Calculated properties

hexagonal Os2B3 (P6_3/mmc, #194), cell and coordinates from the r²SCAN meta-GGA | PBEsol + Boltzmann transport with a constant mean free path (remark: the same calculation in r2SCAN missed its lab check) | apparent Hall density at T = 295 K based on the magnitude of the average RH 1.99 ×10²² cm⁻³ | Hall mobility at 295 K divided by the mean free path in nm 2.06 cm²/(V s)
RhSi (Pnma), (101) surface, outer planes as cut: Rh2/Si/Si/Si at depths of 0.0/0.2/0.7/1.8 Å, axes: 5.6 × 3.1 × 6.4 Å | RPBE//rev-vdW-DF2 (remark: not checked against measurements) | surface energy per unit area 1.80 J/m²